A full inhibitor layer of butanethiol (bound by BuSH + OH* → C4H9S* + H2O) on OH-terminated monoclinic HfO2(-111) (2.3 terminal and 2.3 bridging OH nm⁻²) (in-plane cell area 1.31 nm², areal density of 3.8 molecules/nm²) was studied in ωB97M-V//r2SCAN+rVV10 (remark: r2SCAN+rVV10 missed its lab check on layers' densities and losses; the full layer is unfavourable at 200 °C and 100 Pa), where its average energy change of the reaction per molecule equals -0.24 eV.